We ran r2SCAN+rVV10 on tBuCOOH adsorbed on amorphous SiO2 with 4.1 F per nm² (molecular adsorption, coverage 0.69 nm⁻²) (remark: one small patch, and a learned potential made the glass; the surface is metastable, as it has a lower form) and found that its shortest hydrogen bond (O-H···O, from the adsorbate's H to the acceptor) is 2.28 Å and its largest change in C-C bond length on adsorption is 0.014 Å. We ran optB88-vdW//rev-vdW-DF2 on SiN(ads) → N(ads) + Si(ads) on γ-TiAl(110) (Al-terminated) (remark: the same calculation in rev-vdW-DF2 missed its lab check) and found that its activation barrier from the adsorbed reactant is 0.27 eV. When IrCuB [Fdd2] (r2SCAN structure, axes c < a < b) is calculated with r2SCAN + SOC, the ballistic conductance per area (across the (001) plane) is 0.216 ×10¹⁵ S/m², the ballistic conductance per area (across the (100) plane) is 0.170 ×10¹⁵ S/m², the ballistic conductance per area (across the (010) plane) is 0.205 ×10¹⁵ S/m², the ballistic conductance per area (across the (110) plane) is 0.198 ×10¹⁵ S/m², the ballistic conductance per area (across the (101) plane) is 0.207 ×10¹⁵ S/m² and the ballistic conductance per area (across the (011) plane) is 0.221 ×10¹⁵ S/m². When Cl substituting for Ti at the coincidence interface of C54 TiSi2(001) with bcc Ta(110) (substituting on the most open Ti site, one solute atom per 1.18 nm², matched at 6:15 surface cells, rotated by 10.7°, Ta strained by 1.6% and 0.2%, with a the shortest axis and c the longest) is calculated with r²SCAN (remark: not checked against measurements; an idealized interface, with no sites tried inside the Ta), the segregation energy from a substitutional site in bulk TiSi2 (negative if bound) is -3.75 eV. We ran ωB97M-V/SMD//B3LYP-D4 on the intermediate in the aqueous oxidation of the Si-Ge bond of SiF3-GeH3 (a cluster model of SiGe) by H2O2 (3 further explicit waters, etchant at 1 mol/L, multistep oxidation; at this point: adduct) and found that its Si-Ge Wiberg bond order (bond to the leaving group) is 0.85, its intrinsic atomic orbital charge on the central Si is 1.68 e, its intrinsic atomic orbital charge on the leaving Ge is 0.12 e and its Si-O Wiberg bond order (new bond) is 0.52. When gaseous PhEt (10 Pa in 100 Pa of N2, PhEt: ethylbenzene) is calculated with unimolecular rate theory on PBE0-D3(BJ) (remark: the same calculation in ωB97M-V missed its lab check on main-group rates; faster routes may be missing), the log10 of an upper bound on the total one-step unimolecular decomposition rate in s⁻¹ (100 °C) is -25.8, the log10 of an upper bound on the total one-step unimolecular decomposition rate in s⁻¹ (200 °C) is -16.4, the log10 of an upper bound on the total one-step unimolecular decomposition rate in s⁻¹ (300 °C) is -10.2, the log10 of an upper bound on the total one-step unimolecular decomposition rate in s⁻¹ (400 °C) is -5.9 and the temperature at which an upper bound on the total one-step unimolecular decomposition rate reaches 0.01 s⁻¹ is 525 °C. When a surface Zn atom (bonded to 3 O, and to Br of the adsorbate; 1.4 Å below the adsorbate-free surface's top heavy atom; one of 2 alike) beside reacted HBr (split into Br (on Zn) and H (on O)) on (0001) face of wurtzite-structure ZnO after hydroxylation, carrying 5.6 OH bridges per nm² (adsorption density 0.92 nm⁻²) is calculated with r2SCAN ΔSCF on r2SCAN+rVV10 geometries (remark: its lab check passed, but had no case like this; the slab has an unscreened polarization field; other products may be lower), the final-state (screening) part of the Zn 2p3/2 shift (relative to the substrate's own line) is 0.02 eV. When the gas-phase dissociative electron attachment e⁻ + SiH2(nPr) → SiH2⁻ + nPr is calculated with CCSD(T)//ωB97X-D3(BJ) (remark: not checked against measurements), the thermochemical threshold energy at 0 K is 1.53 eV. When Cl2 adsorbed on bare θ-TaN(0001), ending in Ta (coverage 1.12 per nm², reacted: split into 2 × Cl (on Ta), 1 Cl-Cl bond opened) is calculated with vdW-DF2 (remark: the same calculation in r2SCAN+rVV10 missed its lab check; the surface is metastable, as it has a lower form), the reactive adsorption energy from the gas (negative if exothermic) is -6.54 eV. When a Ge atom (bonded to 4 Br) of gaseous germanium tetrabromide (GeBr4) (isolated molecule) is calculated with PBEsol ΔSCF on r2SCAN+rVV10 geometries (remark: a 3p hole stands in for the 3d one), the core-level Ge 3d5/2 binding energy (from the vacuum level, calibrated to one measured line) is 38.69 eV and the core-level Ge 3d5/2 binding-energy shift (relative to Ge bonded to 4 H in gaseous GeH4) is 1.84 eV. When an O atom (in C5H7O2; bonded to C, and to Mg of the surface; accepting an H bond from O; one of 2 alike) of reacted acetylacetone (enol) (split into C5H7O2 (on Mg) and H (on O)) on bare MgO(100) (coverage 0.71 per nm²) is calculated with HSE06 ΔSCF on r2SCAN+rVV10 geometries (remark: not checked against measurements; other products may be lower), the core-level O 1s binding-energy shift (relative to O bonded to C in gaseous Hacac) is -1.83 eV. When the reaction PCl3 → PCl2* + Cl* (opening one of the surface's Si-Si bonds) on Si(100)-(2×1), with one Cl on each dimer atom (1.18 nm² cell) is calculated with optB88-vdW//r2SCAN+rVV10 (remark: not checked against measurements), the reaction energy (from the separated reactants to the adsorbed products) is 0.96 eV. We ran ωB97M-V/C-PCM//B3LYP-D4 with no outer waters on the aqueous-phase ligand substitution [Ni(H2O)6]²⁺ + C2H4NO2⁻ → [Ni(C2H4NO2)(H2O)4]⁺ + 2 H2O (ligand, in any protonation state: glycinate) (remark: the same calculation in ωB97M-V/SMD missed its lab check) and found that its log10 of the binding constant at 25 °C is 20.0. We ran r2SCAN+rVV10 on Si0.5Ge0.5(100)-(2×1), with one Cl on each dimer atom, after replacing 4.9 Cl per nm² by F (cell area 1.23 nm²) (remark: a rebuilt layer, which a real surface needn't reach; one random arrangement of the alloy) and found that its number of broken back bonds in the cell is 5. When the reaction O-H* + TaCl5 → O-TaCl4* + HCl (first ligand exchange) on hydroxylated monoclinic HfO2(-111), with 2.3 terminal OH and 2.3 bridging OH per nm² (1.31 nm² cell) is calculated with HSE06-D3(BJ)//r2SCAN+rVV10 (remark: not checked against measurements), the reaction energy (from the separated reactants to the separated products, at the best site found) is -2.44 eV. When Ca-doped tetragonal (P42/nmc) HfO2 with Ca on 6.25% of cation sites and compensating vacancies on 3.12% of O sites (epitaxially strained to the (111) plane of the polar phase at 0% biaxial strain, in its own lowest-energy orientation, single Hf30Ca2O62 SQS) is calculated with r2SCAN+rVV10 (remark: the tetragonal cell is distorted, and is tetragonal only on average), the volume per cation site is 33.50 Å³ and the mean in-plane stress (positive if tensile) is 2.4 GPa.